SnBiSbSe4, Ge-for-Bi substitution (GeBi) in a sheet, 1 in 4
functional: PBE
remark: doubtful
work function φ: 5.4 eV

Zn3O2S [Imm2], (100) surface, 6.9 Å film
functional: HSE06@PBE
calculated energy gap: 3.2 eV

titanium(IV) sulfide (TiS2) [P-3m1], 2D sheet, 2 layers
functional: LDA
cleaving energy: 0.4 J/m2

cubic boron arsenide [F-43m], (110) face, 16.9 Å film
functional: PBE
electron affinity χ: 4.5 eV